Q: What does r2SCAN with semicore states give for a Zn atom (bonded to 4 O at 1.93 to 2.02 Å) (the lower in coupling of 2 such) in amorphous indium gallium zinc oxide with an atomic ratio of In:Ga:Zn = 1:3:6 (defect-free, quenched sample 5) (remark: such values missed their lab check; a learned potential made the glass; the sign means little, as η is near 1)?
A: The QCC C_Q for Zn-67 is -11.0 MHz.

Q: What does LAK on r2SCAN geometries give for a Zn atom (bonded to 5 O at 1.92 to 2.36 Å) in amorphous gallium zinc oxide with an atomic Ga:Zn ratio of 1:1 (defect-free, quenched sample 4) (remark: such values missed their lab check; a learned potential made the glass)?
A: The QCC C_Q for Zn-67 is 16.8 MHz.

Task: estimate the r2SCAN result for a Zn atom (bonded to 4 O; 3.56 Å from the defect) at an O vacancy holding one H (charge -1; as H on metal; the missing O was bonded to 1 Ga and 3 Zn; nearest metals Ga at 1.6 Å, Zn at 1.7 Å, Zn at 2.1 Å, Zn at 2.2 Å and Zn at 3.0 Å) in amorphous gallium zinc oxide with an atomic Ga:Zn ratio of 1:5 (remark: such values missed their lab check; a learned potential made the glass; it may ionize in a larger cell; metals trap two of the electrons, and in HSE06 such forms are almost never as stable as charge +1).
Answer: QCC C_Q for Zn-67 33.6 MHz and EFG asymmetry parameter η 0.65

Task: estimate the r2SCAN result for a Zn atom (bonded to 6 O; to 5 O without the defect; 3.92 Å from the defect) at interstitial H (charge -1; as H on metal; nearest metals Zn at 1.7 Å, In at 2.0 Å, Zn at 2.7 Å, In at 2.8 Å and Zn at 2.9 Å) in amorphous indium zinc oxide with an atomic In:Zn ratio of 1:2 (remark: such values missed their lab check; a learned potential made the glass; usually not the lowest form at this charge; includes a lasting rearrangement of the glass; the sign means little, as η is near 1).
Answer: QCC C_Q for Zn-67 -10.6 MHz and EFG asymmetry parameter η 0.90